Calculated properties

Within optB88-vdW on rev-vdW-DF2 geometries, an ordered monolayer of the silanetriol C12H28O3Si (O-H* + R-Si(OH)3 → O-Si(OH)2R* + H2O, R = dodecyl) on hydroxylated α-Al2O3(0001) surface with 15.3 bridging OH groups per nm² (packing density 5.11 molecules/nm², 1 per supercell) (remark: this kind of calculation missed its lab check; such changes were mostly too negative; the silanes aren't cross-linked) is found to have a change in work function on coating (the step in the vacuum level, with no band bending) of 1.00 eV. V(N) in GaN (spin magnetic moments of 0 and 1 μB in charge states +1 and 0, respectively) was studied in r2SCAN (remark: one charge would lose its carrier to a band; from an extrapolated curve; such values missed their lab check), where its relaxation energy (charge 0, from the geometry of charge +1) equals 0.64 eV and its Huang Rhys factor (charge 0, from the geometry of charge +1) equals 23. Within LDA, Pca2_1 Hf0.5Zr0.5O2:Ge with 3.12% Ge on the cation sublattice and 1.56% uncompensated O vacancies on the O sublattice (fully relaxed, one Zr16Hf15GeO63 special quasirandom structure (SQS), single-domain, x_1 along the long axis and x_3 along P, with P referenced to fluorite) (remark: not checked against measurements) is found to have a piezoelectric constant e33 of -1.63 C/m², a piezoelectric constant e31 of -1.20 C/m², a piezoelectric constant e32 of -1.56 C/m², a piezoelectric constant e15 of -0.32 C/m² and a piezoelectric constant e24 of 0.72 C/m². Within ωB97M-V/SMD//B3LYP-D4, Ge–Ge oxidation by H2O2(aq) in the GeH(OH)2-GeH3 cluster model of Ge (3 more waters included explicitly, 1 mol dm⁻³ etchant, oxidation proceeds stepwise) (remark: this method missed its lab check; a lower path may exist; ωB97M-V's barriers for Ge and SiGe are far above those from measured etch rates) is found to have a Gibbs energy barrier at 25 °C (largest rise from the reactants or any minimum reached first) of 139.6 kJ/mol, a log10 of the Eyring rate per bond in s⁻¹ (25 °C, 1 mol/L of etchant) of -11.7 and a log10 of the second-order Eyring rate constant per bond in L mol⁻¹ s⁻¹ (25 °C, dilute limit) of -11.7. Within RPBE//r2SCAN+rVV10, a full inhibitor layer of methanesulfonic acid (bound by MeSO3H → CH3SO3* + ½ H2) on clean (110) surface of tungsten (A = 1.48 nm², θ = 6.1 molecules nm⁻²) (remark: r2SCAN+rVV10 missed its lab check on layers' densities and losses) is found to have a mean reaction energy per molecule of -0.58 eV and a reaction energy of putting back the most weakly held molecule of 1.41 eV. Within HSE06 on r2SCAN+rVV10 geometries, a free-standing (110)-cut slab of CaF₂-type CeO2 (Fm-3m) containing 8 cation planes (2 × (O → NH) per face per cell, cell area 42 Å²) (remark: this method missed its lab check; sensitive to the arrangement of H; the k-mesh can miss a band edge) is found to have an ionisation energy (from the bulk band edge, mean of both faces) of 6.21 eV. Within harmonic transition-state theory on rev-vdW-DF2, the reaction OSiO* → SiO* + O* on Ir(211) (remark: this method missed its lab check on barriers) is found to have a log10 of the forward rate constant in s⁻¹ (200 °C) of -0.8, a log10 of the forward rate constant in s⁻¹ (300 °C) of 1.6, a log10 of the forward rate constant in s⁻¹ (400 °C) of 3.3 and a log10 of the backward rate constant in s⁻¹ (300 °C, per site at unit coverages) of -0.2. Within LDA, rutile-type TiO2 ((100) film strained 50% of the way to the lattice of IrO2, space group P42nm, the ideal rutile cell's axes, single domain at 0 K and fixed strain) (remark: the same calculation in r2SCAN+rVV10 missed its lab check; functionals give different space groups; the cell is polar, so this may be a frozen ferroelectric's response; undoped rutile TiO2 comes out much too soft) is found to have a mean static permittivity of 173, a static permittivity normal to the film of 165, a static permittivity along a of 165, a static permittivity along b of 161 and a static permittivity along c of 192.